With transition-state theory on HSE06-D3(BJ)//r2SCAN+rVV10, we obtain for the reaction O-H* + SnI4 → O-SnI3* + HI (first ligand exchange) on α-cristobalite SiO₂(101) surface with 4.9 single silanol groups/nm² (lateral cell size 1.63 nm²) (remark: r2SCAN+rVV10 missed its lab check on barriers) a log10 of the rate of crossing the barrier in s⁻¹ (from the gas at 1 Torr, per free site, 100 °C) of -4.9, a log10 of the rate of crossing the barrier in s⁻¹ (from the gas at 1 Torr, per free site, 200 °C) of -4.1, a log10 of the rate of crossing the barrier in s⁻¹ (from the gas at 1 Torr, per free site, 300 °C) of -3.6, a log10 of the rate of crossing the barrier in s⁻¹ (from the gas at 1 Torr, per free site, 400 °C) of -3.3, a log10 of the rate constant of crossing the barrier in s⁻¹ (from the adsorbed state, 100 °C) of -4.3 and a log10 of the rate constant of crossing the barrier in s⁻¹ (from the adsorbed state, 200 °C) of -1.0. With LAK on r2SCAN geometries, we obtain for the nearest metal to an H on metal at an O vacancy holding one H (charge +1) in amorphous InGaZnO₄ with a low mass density of 4.75 g cm⁻³ (remark: such values missed their lab check; a learned potential made the glass; some sites include a lasting rearrangement of the glass) a size of the quadrupole coupling C_Q of ⁷¹Ga (mean over 13 sites where that is Ga) of 16.6 MHz, a size of the quadrupole coupling C_Q of ⁷¹Ga (lowest of 13 sites where that is Ga) of 8.1 MHz, a size of the quadrupole coupling C_Q of ⁷¹Ga (highest of 13 sites where that is Ga) of 22.1 MHz and a scatter (1σ) of the size of the quadrupole coupling C_Q of ⁷¹Ga (over 13 sites where that is Ga) of 4.0 MHz. Calculations on a vacancy of O in rutile SnO2 (space group P42/mnm) (net spin 1 μB at charge +1 and 0 μB at charge 0) with DD-r2SCAN (remark: such values missed their lab check) yield a vertical emission energy if radiative (electron capture at charge +1) of 0.08 eV, a vertical photoionization energy (electron release from charge 0) of 1.87 eV, a vertical emission energy if radiative (hole capture at charge 0) of 2.12 eV and a vertical photoionization energy (hole release from charge +1) of 3.91 eV. With rev-vdW-DF2, we obtain for a bilayer of ZrSSe (Se-Zr-S from the bottom) on ZrSe2 in AbC AcB stacking (sites lettered from the bottom, anions in capitals, strained to a common lattice) (remark: not checked against measurements) a theoretical band gap of 0.26 eV. Calculations on H₂* → 2 H* on Ir(111) with 2.5 nm⁻² of preadsorbed Me-amd (1.61 nm² cell, Me-amd: N,N'-dimethylacetamidinate) with harmonic transition-state theory on optB88-vdW//rev-vdW-DF2 (remark: the same calculation in rev-vdW-DF2 missed its lab check on clean surfaces' barriers; the saddle is mainly another motion than the bond's breaking) yield a log10 of the forward rate constant in s⁻¹ (200 °C) of 9.6, a log10 of the forward rate constant in s⁻¹ (300 °C) of 10.1, a log10 of the forward rate constant in s⁻¹ (400 °C) of 10.4, a log10 of the backward rate constant in s⁻¹ (300 °C, per site at unit coverages) of 5.2 and a log10 of the reaction probability per collision from the gas (300 °C, if the layer doesn't block it) of -2.2. With LAK on r2SCAN geometries, we obtain for an O atom (bonded to 1 Ga and 3 Zn at 1.88 to 2.11 Å) (the higher in coupling of 2 such) in non-crystalline Ga-Zn oxide of metal composition Ga:Zn = 1:1 (no defects, quench #4) (remark: such values missed their lab check; a learned potential made the glass) a quadrupole coupling C_Q of ¹⁷O of 2.08 MHz. Calculations on the gas-phase reaction SiF₄ + (CH₃)₂NNH₂ → SiF₃NHN(CH₃)₂ + HF with ωB97M-V//ωB97X-D3(BJ) yield a reaction enthalpy at 298 K of 62.9 kJ/mol, a Gibbs energy of reaction at 100 °C and 1 bar of 67.5 kJ/mol, a Gibbs energy of reaction at 200 °C and 1 bar of 69.3 kJ/mol, a Gibbs energy of reaction at 300 °C and 1 bar of 71.0 kJ/mol and a Gibbs energy of reaction at 400 °C and 1 bar of 72.7 kJ/mol. With DD-PBE0 on HSE06 geometries, we obtain for Fe on Ga's site next to Sc on Ga's site in wurtzite GaN (space group P63mc) (charge +1, spin 2, about C1 symmetry, nucleus: N with 1 Fe at 1.94 Å and 3 Ga at 1.96 to 1.97 Å, 1.94 Å from the atom with the most spin, mean of 2 alike) an isotropic ¹⁴N hyperfine coupling a of 6.95 MHz, an axial ¹⁴N hyperfine coupling b (A∥ = a + 2b) of 1.61 MHz, a quadrupole coupling eQVzz/h of ¹⁴N of -0.77 MHz and a net spin on the atom (in its Voronoi cell) of 0.173 electrons. With PBEsol on HSE06 geometries, we obtain for a chromium substitutional on aluminum in corundum (Al₂O₃) (charge +1, spin 1, about C1 symmetry, nucleus: Al with 6 O at 1.83 to 2.02 Å, 2.83 Å from the atom with the most spin) a net spin on the atom (in its Voronoi cell) of 0.002 electrons. Calculations on an O atom (neighbours Ga at 1.87 Å (which has 4 O), Ga at 1.98 Å (4 O), Zn at 2.05 Å (3 O), In at 2.18 Å (5 O); 2.54 Å from the defect) at an O vacancy (charge 0; the missing O was bonded to 2 In, 1 Ga and 1 Zn; nearest metals Zn at 1.7 Å, Ga at 1.7 Å, In at 2.4 Å, In at 2.4 Å and Ga at 3.3 Å) in amorphous mixed oxide of indium, gallium and zinc in the atomic proportions 4:1:1 (broadening of 1 eV, energy axis shifted so the ZnO peak matches experiment) with LAK with a full core hole on r2SCAN geometries (remark: such values missed their lab check; a learned potential made the glass) yield an onset of the O K-edge absorption (where the cross-section reaches 0.25 Mb) of 532.28 eV, a centroid of the O K-edge absorption (over 528 to 548 eV) of 538.70 eV, a peak energy of the O K-edge absorption (1st of 3 peaks) of 535.6 eV, a peak energy of the O K-edge absorption (2nd of 3 peaks) of 539.3 eV and a peak energy of the O K-edge absorption (3rd of 3 peaks) of 544.1 eV. With transition-state theory on HSE06-D3(BJ)//r2SCAN+rVV10, we obtain for the reaction SiHCl3(g) → SiHCl2* + Cl* (dissociative adsorption) at two top atoms that face each other across a trough (bare Si and bare Si) on H/Si(110) surface, H-covered everywhere but the reaction site (lateral cell area of 1.25 nm²) (remark: r2SCAN+rVV10 missed its lab check on barriers) a log10 of the rate of crossing the barrier in s⁻¹ (from the gas at 1 Torr, per free site, 400 °C) of 2.0, a log10 of the rate of crossing the barrier in s⁻¹ (from the gas at 1 Torr, per free site, 600 °C) of 1.9, a log10 of the rate of crossing the barrier in s⁻¹ (from the gas at 1 Torr, per free site, 800 °C) of 1.9, a log10 of the rate of crossing the barrier in s⁻¹ (from the gas at 1 Torr, per free site, 1000 °C) of 1.9, a log10 of the rate constant of crossing the barrier in s⁻¹ (from the adsorbed state, 400 °C) of 9.9 and a log10 of the rate constant of crossing the barrier in s⁻¹ (from the adsorbed state, 600 °C) of 10.4. With r2SCAN+rVV10, we obtain for the band of the O-H stretch of weakly hydrogen-bonded OH bonded to two Hf (one mode per cell) at the reacting site after the step O-H* + SiMe3(NMe2) → O-SiMe3* + HNMe2 on amorphous HfO2 with 6.7 OH per nm² (1.2 nm² cell) (remark: such values missed their lab check in r2SCAN+rVV10; one small patch, and a learned potential made the glass; the product may have lower forms; rough for a hydrogen-bonded group) an anharmonic wavenumber (Morse estimate) of 3608 cm-1. Calculations on BeSe (space group No. 216) (under (111)[11̄0] shear, all other stress components relaxed) with r2SCAN meta-GGA yield a volume change (at 1.4% shear strain) of 0.0 %, a volume change (at 3.5% shear strain) of 0.0 %, a volume change (at 7% shear strain) of 0.0 %, a volume change (at 10.5% shear strain) of 0.0 %, a volume change (at 14% shear strain) of -0.1 % and a volume change (at 17.5% shear strain) of -0.2 %. Calculations on an N atom (in C8H19N2Si; bonded to C and Si, and to Si of the surface; N-C 1.49 Å, N-Si 1.75 Å, N-surface Si 1.71 Å) of reacted SiH2(NHtBu)2 (split into C8H19N2Si (on N and Si), H (on Si) and 2 × H (on N)) on pristine β-Si₃N₄(0001) (adsorbate coverage of 0.67 per nm²) with HSE06 ΔSCF on r2SCAN+rVV10 geometries (remark: its lab check passed, but had no case like this; the surface is metastable, as it has a lower form; other products may be lower) yield a core-level N 1s binding energy (from the vacuum level of the adsorbate-free surface, calibrated to one measured line) of 403.05 eV and a core-level N 1s binding-energy shift (relative to the substrate's own line) of 0.39 eV. With binary-encounter-Bethe (BEB) theory on G0W0 levels//ωB97X-D3(BJ), we obtain for gaseous ZrH(vinyl)3 (name: hydridotrivinylzirconium) (remark: not checked against measurements) a total electron-impact ionization cross section at 10 eV of 0.247 Å², a total electron-impact ionization cross section at 12 eV of 2.02 Å², a total electron-impact ionization cross section at 15 eV of 4.95 Å², a total electron-impact ionization cross section at 20 eV of 9.83 Å², a total electron-impact ionization cross section at 30 eV of 16.4 Å² and a total electron-impact ionization cross section at 50 eV of 21.3 Å². Calculations on a neutral Te atom on Si's site in clean Si(001)-2×1, strained by −1.5% in its plane (2.29 nm² cell) with rev-vdW-DF2//r2SCAN+rVV10 (remark: r2SCAN+rVV10 missed its lab check; its electronic state is in doubt; may include the trapping of the dopant's carrier) yield a segregation energy from the ninth atomic layer to the fourth atomic layer (between the dimer rows) (negative if favourable) of -0.53 eV and a segregation energy from the ninth atomic layer to the sixth atomic layer (negative if favourable) of -0.21 eV. Calculations on a missing oxygen atom next to a scandium substitutional on hafnium in HfZrO₄ (space group No. 7) (O position, neighbour shell 2 Hf + 2 Zr averaging 2.19 Å, spin moment 1 μB at q = 0, 0 μB at q = -1, metastable at q = 0) with DD-r2SCAN yield a transition level above valence band (0/-1) of 4.50 eV and a transition level below conduction band (0/-1) of 1.83 eV. With HSE06 hybrid DFT, we obtain for a missing zinc atom next to a sulfur substitutional on oxygen in wurtzite ZnO (charge -1, spin 1/2, about Cs symmetry, nucleus: S with 3 Zn at 2.30 to 2.31 Å, part of the defect and with the most spin) (remark: this charge is never the stable one) a quadrupole coupling eQVzz/h of ³³S of -30.8 MHz, a field-gradient asymmetry η of 0.02, a net spin on the atom (in its Voronoi cell) of 0.558 electrons, a net s spin on the atom (in its PAW sphere) of 0.026 electrons, a net p spin on the atom (in its PAW sphere) of 0.353 electrons and a net d spin on the atom (in its PAW sphere) of -0.001 electrons. With HSE06 hybrid DFT, we obtain for fluorine substituting for oxygen in amorphous indium gallium oxide with In:Ga = 1:2 (remark: a learned potential made the glass; not checked against measurements; a lower hop is often missed; one hop doesn't show how mobile it is; the sites that gave a value needn't be typical) a standard deviation over sites of the lowest single-hop barrier (charge +1, F moves to another place) of 0.73 eV. Calculations on a parallel bilayer of WSi2N4 sliding from AbBcBbA BcCaCcB to AbBcBbA CaAbAaC stacking (at -2% biaxial strain, sites lettered from the bottom, anions in capitals) with r2SCAN+rVV10 (remark: not checked against measurements) yield an energy of a shear domain wall (Frenkel-Kontorova model) of 1.636 eV/nm, an energy of a tensile domain wall (Frenkel-Kontorova model) of 2.785 eV/nm and a width of a tensile domain wall (Frenkel-Kontorova model) of 13.46 nm. With r2SCAN with semicore states, we obtain for an O atom (bonded to 4 In at 2.12 to 2.38 Å) in amorphous mixed oxide of indium, gallium and zinc in the atomic proportions 10:1:1 (no defects, quench #6) (remark: such values missed their lab check; a learned potential made the glass) a quadrupole coupling C_Q of ¹⁷O of 1.49 MHz. With rev-vdW-DF2, we obtain for a lone Cu adatom on an octahedrally coordinated (1T) HfSe₂ monolayer (remark: the same calculation in r2SCAN+rVV10 missed its lab check on metal adatoms) an adsorption energy from the free atom (negative if bound) of -2.580 eV. With PBEsol on HSE06 geometries, we obtain for a silicon substitutional on zirconium next to an aluminum substitutional on zirconium in monoclinic ZrO₂ (charge 0, spin 1/2, about C1 symmetry, nucleus: Zr with 7 O at 2.04 to 2.36 Å, 2.16 Å from the atom with the most spin) (remark: a lower, rearranged state exists; the isotropic part lacks core polarization) an axial ⁹¹Zr hyperfine coupling b (A∥ = a + 2b) of -0.37 MHz. Calculations on an O atom (bonded to 3 In and 1 Zn; 3.10 Å from the defect) at an O vacancy holding one H (charge +1; as H on metal; the missing O was bonded to 3 In; nearest metals In at 2.1 Å, In at 2.2 Å, In at 2.5 Å, Zn at 3.1 Å and Zn at 3.1 Å) in non-crystalline In-Zn oxide of metal composition In:Zn = 2:1 with r2SCAN meta-GGA (remark: not checked against measurements; a learned potential made the glass; without the cell's charged background, about 0.2 eV higher per unit of positive charge; with the core hole its sign may differ) yield an initial-state O 1s binding-energy shift (relative to its element's mean in the defect-free film) of 0.01 eV and an initial-state O 1s binding-energy shift (relative to the same atom without the defect) of 0.30 eV.